First-principles data

DFT-PBEsol predicts that tetragonal AlNiPt2 [P4/mmm] has a cell volume per atom of 13 A^3/atom.
DFT-PBEsol predicts that monoclinic BaAg2SiS2Te2 [C2] ((001)-plane biaxial strain: +2.4%) has a computed lowest direct bandgap of 0.519 eV.
PET-OMat-S (machine-learned potential) predicts that rhombohedral Nb2IrCo3 [R-3m] has an elastic stiffness c44 of 115.5 GPa, a polycrystalline Poisson's ratio ν (Hill average) of 0.295, a longitudinal wave velocity of the polycrystalline aggregate of 5.766 km/s, a vt (polycrystal) of 3.110 km/s and a Debye temperature (elastic) of 433.2 K.
r2SCAN-L gives NiGeF6 [R-3] a magnetization M of 0.2 Bohr magnetons per atom.
MVS predicts that tetragonal Mg2ScPb [P4/mmm] (in the Mg2ScSn lattice) has a D(E) averaged from about 0.2 eV below to about 0.2 eV above EF of 0.341 states/eV per atom and a mean carrier speed at the Fermi energy of 6.800 10⁵ m/s.
DFT-r2SCAN predicts that tetragonal Pt5GaP [P4/mmm] (remark: without LO-TO splitting) has a highest optical phonon frequency at Γ of 351 cm⁻¹.
r2SCAN+SOC predicts that tetragonal Ti2Co [I4/mcm] has a D(E) averaged from about 0.4 eV below to about 0.4 eV above EF of 1.179 states/eV per atom.
DFT-r2SCAN predicts that monoclinic RbKS5 [Cm] (remark: doubtful) has a directional harmonic mean hole mass ⟨1/mh*⟩⁻¹ of 2.685 m_e.